Calculated properties

[r²SCAN+rVV10] PtTe5 [#12]: width of the hyperbolic energy window = 0.00 eV, chroma = 8, L* colour parameter = 90, a* (CIE 1976 L*a*b*) = -2, CIE 1976 colour parameter b* = 8, minimum plasma frequency over polarization directions = 2.72 eV
[r²SCAN+U] MnTiSiO5 [#2]: bulk modulus B = 139 GPa
[r²SCANh] CuBeO2 [#131]: volume = 8.6 Å³ per atom
[a learned potential, Reuss's bound at 300 K, on a structure that the potential relaxed and DFT didn't] PdAl2O4 [I-42d]: MLFF Reuss bound on the bulk modulus at T = 300 K = 130.1 GPa
[AMSET without the carriers' screening of phonons (r²SCAN's bands fitted to HSE06's, with spin-orbit coupling)] Sr6Sn2NH [#225], temperature: 600, bands: hse06, carriers: holes, doping: 19: hole mobility at 600 K (AMSET) = 72 cm2/V·s, second-best-axis μp at 600 K computed with AMSET = 72 cm2/V·s, fraction of hole scattering due to polar phonons in the pure crystal at 600 K = 97 %, polar optical phonon scattering rate of holes in the pure crystal at 600 K = 92.5 per ps, μp from AMSET at 600 K and 10¹⁹ holes/cm³ = 64 cm2/V·s, AMSET-predicted p-type electrical conductivity at a carrier density of 10¹⁹ cm⁻³ and T = 600 K = 103 S/cm
[derived from Boltzmann transport at a constant relaxation time (r²SCAN's bands fitted to HSE06's, with spin-orbit coupling), and from Boltzmann transport with scattering in proportion to the density of states (r²SCAN's bands fitted to HSE06's, with spin-orbit coupling)] Ba3PbO [#194], temperature: 300, bands: hse06: intrinsic (undoped) Seebeck coefficient S at 300 K (consensus of both models) = 0.0 μV K⁻¹
[r²SCAN with the gap of G0W0@r²SCAN, with independent particles] Sc3ZrRh4SbTe3 [#111], gap: G0W0, wavelength: 365, period: 100, width: 30, height: 150: film refractive index at 365 nm = 3.40, extinction coefficient k of the film at 365 nm = 2.29
[HSE] Ag2BeSiTe4 [#82]: theoretical bandgap energy = 1.78 eV
[r²SCAN+rVV10] TlGa13Te20 [#146]: bulk modulus B = 26 GPa
[r²SCAN] Y3Ga4Se [#166]: E_form = -1.12 eV/atom
[r²SCAN] BaFe2N2 [#15]: magnetization M = 0.00 μB/atom
[r²SCAN+rVV10] Mg2HgTe3 [#119], (001) surface plane, another termination (remark: may be polar): surface energy = 1.13 J m⁻²
[r²SCAN] Sc4Mg9N3 [#166]: line resistivity at 8 nm linewidth and 300 K (square cross-section, r2SCAN) = 21.1 μΩ cm, phonon-limited resistivity–density product at 300 K = 35.5 μΩ cm g/cm³
[r²SCAN+rVV10] PtHgZn [Pmmm]: magnetization M = 0.00 μB/atom
[Boltzmann equation in PET-MAD, on a structure that the potential relaxed and DFT didn't] InGeTe [#166], temperature: 300 (remark: without scattering by electrons): κph,b (300 K, MLIP + BTE) = 12.58 W/m-K, c-axis κ_lat at 300 K from Boltzmann transport with a machine-learned force field = 1.00 W/m-K
[HSE] CuB6Se2 [#41]: theoretical bandgap energy = 1.65 eV